crystal; space group; system; method; result
Cu₂HfRuS₅; I4̄; -; r2SCAN+rVV10; average volume per atom 17.6 Å^3/atom
GeSb2O7; P42/m; -; r2SCAN+rVV10; "D_calc 6.19 g/cc; decomposition energy (negative if stable) 38 meV per atom; E_coh per atom 4.54 eV per atom"
In₄As₂Se₃; P3m1; -; r2SCAN+rVV10; calculated E_gap 0.25 eV
Ba₂AgAu₆; Amm2; -; r2SCAN meta-GGA; average volume per atom 25.5 Å^3/atom
CdCr₂SeS₃; Imm2; -; HSE06 hybrid DFT; average volume per atom 20.2 Å^3/atom
LaSn₂; Cmmm; nonmagnetic calculation; r2SCAN meta-GGA; ΔH_f -0.71 eV per atom
Pt2GaSe5F; Pmm2; -; r2SCAN+rVV10; calculated minimum direct energy gap 0.54 eV
NaFeB₂O₆; C2/c; -; r2SCAN meta-GGA; average volume per atom 8.3 Å^3/atom
Zr2P3NO13; Cc; -; r2SCAN meta-GGA; bulk modulus K 110 GPa
Mn₂HTeBr; I4mm; -; r2SCAN+rVV10; "largest atomic magnetic moment 3.76 μB; magnetic polarization J 0.00 T; energy of the lowest non-ferromagnetic order relative to the ferromagnetic state -314.5 meV per magnetic atom"
FeGeS₂; P2₁/m; -; r2SCAN+rVV10; ΔH_f -0.33 eV per atom
RbKLiAlH₆; R3̄m; -; r2SCAN meta-GGA; average volume per atom 12.8 Å^3/atom